At the r2SCAN+rVV10 level, the ZrN(100)-supported Co_4 cluster (bare support) (lowest form found, unreacted with the surface) (remark: this method missed its lab check; the reference is hcp Co, though this method puts fcc lower) shows an E$_{form}$ per atom (vs. bulk metal) of 1.29 eV. At the r2SCAN+rVV10 level, a 2-atom Co cluster on chlorinated monoclinic HfO2(-111), with 2.3 terminal Cl and 6.9 bridging Cl per nm² (lowest form found, including any reaction with the surface) (remark: this method missed its lab check; it reacts with the surface, and a lower structure may well be missing; the reference is hcp Co, though this method puts fcc lower) shows an E$_{form}$ per atom (vs. bulk metal) of 1.93 eV. At the DFT-PBEsol level, the W_n cluster (n = 6) adsorbed on a 1T-phase PtSe$_{2}$ monolayer (lowest form found, unreacted with the surface) (remark: the same calculation in r2SCAN+rVV10 missed its lab check; a larger cell may hold a lower, longer shape; rests on an intact structure that is metastable against reacting with the surface) shows an E$_{form}$ per atom (vs. bulk metal) of 2.89 eV, an average binding energy per atom of the supported cluster, free-atom reference (positive = bound) of 6.25 eV and a dissociation energy into adsorbed 4-atom and 2-atom clusters of 6.44 eV. At the r2SCAN+rVV10 level, Ni_2 on Si(111):CH$_{3}$, one CH$_{3}$ per outermost Si atom (lowest form found, unreacted with the surface) (remark: this method missed its lab check; may include a change of the surface itself; an atom lies within the surface) shows an E$_{form}$ per atom (vs. bulk metal) of 1.55 eV and an average binding energy per atom of the supported cluster, free-atom reference (positive = bound) of 3.30 eV. According to DFT-PBEsol, a cluster of 4 Ni atoms on the clean Ti termination of TiN(111) (lowest form found, unreacted with the surface) (remark: the same calculation in r2SCAN+rVV10 missed its lab check; the slab's magnetism may be an artefact) has an E$_{form}$ per atom (vs. bulk metal) of 0.01 eV, an average binding energy per atom of the supported cluster, free-atom reference (positive = bound) of 5.45 eV and a dissociation energy into adsorbed 2-atom and 2-atom clusters of 0.56 eV. At the r2SCAN+rVV10 level, Pd4/Ta(110) (lowest form found, unreacted with the surface) (remark: this method missed its lab check; this method wrongly makes the bulk metal magnetic) shows an E$_{form}$ per atom (vs. bulk metal) of -1.07 eV. At the r2SCAN+rVV10 level, a 4-atom Ir cluster on α-cristobalite SiO2(101) with 4.9 F per nm² (lowest form found, unreacted with the surface) (remark: this method missed its lab check; rests on an intact structure that is metastable against reacting with the surface) shows an E$_{form}$ per atom (vs. bulk metal) of 3.96 eV, an average binding energy per atom of the supported cluster, free-atom reference (positive = bound) of 3.62 eV and a dissociation energy into adsorbed 2-atom and 2-atom clusters of 4.34 eV. At the r2SCAN+rVV10 level, a 5-atom Rh cluster on a free monolayer of MoS2, with one top S in 16 missing (lowest form found, unreacted with the surface) (remark: this method missed its lab check) shows an E$_{form}$ per atom (vs. bulk metal) of 1.72 eV and an average binding energy per atom of the supported cluster, free-atom reference (positive = bound) of 4.07 eV. At the r2SCAN+rVV10 level, a cluster of 3 Co atoms on the clean W termination of WC(0001) (lowest form found, unreacted with the surface) (remark: this method missed its lab check; the reference is hcp Co, though this method puts fcc lower) shows an E$_{form}$ per atom (vs. bulk metal) of 0.39 eV. According to DFT-PBEsol, the InP(110)-supported Cu_6 cluster (bare support) (lowest form found, unreacted with the surface) (remark: the same calculation in r2SCAN+rVV10 missed its lab check; may include a change of the surface itself; an atom lies within the surface; rests on an intact structure that is metastable against reacting with the surface) has an E$_{form}$ per atom (vs. bulk metal) of 0.80 eV, an average binding energy per atom of the supported cluster, free-atom reference (positive = bound) of 3.28 eV, a dissociation energy into adsorbed 4-atom and 2-atom clusters of 0.00 eV and a dissociation energy into adsorbed 3-atom and 3-atom clusters of 0.64 eV. At the r2SCAN+rVV10 level, a 4-atom Ru cluster on hydroxylated α-Al2O3(0001), with 15.3 bridging OH per nm² (lowest form found, unreacted with the surface) (remark: this method missed its lab check) shows an E$_{form}$ per atom (vs. bulk metal) of 3.54 eV, an average binding energy per atom of the supported cluster, free-atom reference (positive = bound) of 3.13 eV and a dissociation energy into adsorbed 2-atom and 2-atom clusters of 3.32 eV. At the RPBE level, the IrO$_{2}$(110)-supported Ir_2 cluster (bare support) (lowest form found, unreacted with the surface) (remark: the same calculation in r2SCAN+rVV10 missed its lab check; the thin slab distorts) shows an E$_{form}$ per atom (vs. bulk metal) of 2.10 eV and an average binding energy per atom of the supported cluster, free-atom reference (positive = bound) of 4.42 eV. At the rev-vdW-DF2 level, Rh_3 on clean Ge(100)-p(2×2) with buckled dimers (lowest form found, including any reaction with the surface) (remark: the same calculation in r2SCAN+rVV10 missed its lab check; may include a change of the surface itself; an atom lies within the surface; it reacts with the surface, and a lower structure may well be missing) shows an E$_{form}$ per atom (vs. bulk metal) of 0.13 eV and an average binding energy per atom of the supported cluster, free-atom reference (positive = bound) of 5.98 eV. At the DFT-PBEsol level, Mo5/Ti(0001) (lowest form found, unreacted with the surface) (remark: the same calculation in r2SCAN+rVV10 missed its lab check; the program warned about an electronic state; the slab's magnetism may be an artefact) shows an E$_{form}$ per atom (vs. bulk metal) of 0.90 eV and an average binding energy per atom of the supported cluster, free-atom reference (positive = bound) of 6.22 eV. At the r2SCAN+rVV10 level, the Rh cluster of 2 atoms on β-Si$_{3}$N$_{4}$(10$\bar{1}$0) carrying 4.5 NH$_{2}$/nm² and 4.5 NH/nm² (lowest form found, unreacted with the surface) (remark: this method missed its lab check; may include a change of the surface itself; an atom lies within the surface) shows an E$_{form}$ per atom (vs. bulk metal) of 3.39 eV and an average binding energy per atom of the supported cluster, free-atom reference (positive = bound) of 2.40 eV. According to r2SCAN+rVV10, the RuO$_{2}$(110)-supported Co_3 cluster (bare support) (lowest form found, unreacted with the surface) (remark: this method missed its lab check; rests on an intact structure that is metastable against reacting with the surface; the slab's magnetism may be an artefact; the reference is hcp Co, though this method puts fcc lower) has an E$_{form}$ per atom (vs. bulk metal) of 0.96 eV.